Simulation summary

Calculations on hole carriers in Br4 I2 Pd1 Rb2 (I4/mmm, No. 139) with r2SCAN+SOC (remark: The undoped crystal's own electrons and holes change the coefficient by 10 μV/K or more up to 10¹⁸ per cm³ at 300 K, up to 10¹⁹ at 600 K and up to 10²⁰ at 900 K, and the second set's often at heavier doping and lower temperature too. Those values, of which some even have their sign reversed, hang on the gap, and on giving electrons and holes the same relaxation time. r2SCAN usually makes a gap too narrow. HSE06 gives these bands a gap of 0.85 eV) yield a peak τ-scaled power factor σS²/τ at 300 K of 7.5 ×10¹⁰ W/(m K² s), a peak τ-scaled power factor σS²/τ at 600 K of 18 ×10¹⁰ W/(m K² s) and a peak τ-scaled power factor σS²/τ at 900 K of 26 ×10¹⁰ W/(m K² s).
Calculations on hole carriers in Mg2 P3 Sr2 (C2/m, No. 12) with r2SCAN+SOC (remark: The undoped crystal's own electrons and holes change the coefficient by 10 μV/K or more up to 10¹⁹ per cm³ at 900 K, and the second set's often at heavier doping and lower temperature too. Those values hang on the gap, and on giving electrons and holes the same relaxation time. r2SCAN usually makes a gap too narrow. HSE06 gives these bands a gap of 1.10 eV) yield a peak τ-scaled power factor σS²/τ at 300 K of 7.2 ×10¹⁰ W/(m K² s), a peak τ-scaled power factor σS²/τ at 600 K of 14 ×10¹⁰ W/(m K² s) and a peak τ-scaled power factor σS²/τ at 900 K of 18 ×10¹⁰ W/(m K² s).
Calculations on n-type conduction in thallium bismuth ditelluride (R-3m, No. 166) with r2SCAN+SOC (remark: The undoped crystal's own electrons and holes change the coefficient by 10 μV/K or more up to 10¹⁹ per cm³ at 300 K, up to 10¹⁹ at 600 K and up to 10²⁰ at 900 K, and the second set's often at heavier doping and lower temperature too. Those values hang on the gap, and on giving electrons and holes the same relaxation time. r2SCAN usually makes a gap too narrow. HSE06 gives these bands a gap of 0.05 eV) yield a maximum power factor divided by relaxation time at 300 K with a Seebeck coefficient magnitude of at least 100 μV/K of 8.0 ×10¹⁰ W/(m K² s) and a maximum power factor divided by relaxation time at 900 K with a Seebeck coefficient magnitude of at least 100 μV/K of 59 ×10¹⁰ W/(m K² s).
Calculations on n-type conduction in Ag1 Cu1 Ge1 Hg1 Se4 (I-4, No. 82) with r2SCAN+SOC (remark: The undoped crystal's own electrons and holes change the coefficient by 10 μV/K or more up to 10¹⁸ per cm³ at 300 K, up to 10¹⁹ at 600 K and up to 10¹⁹ at 900 K, and the second set's often at heavier doping and lower temperature too. Those values hang on the gap, and on giving electrons and holes the same relaxation time. r2SCAN can close a real gap) yield a maximum power factor divided by relaxation time at 600 K with a Seebeck coefficient magnitude of at least 100 μV/K of 9.6 ×10¹⁰ W/(m K² s).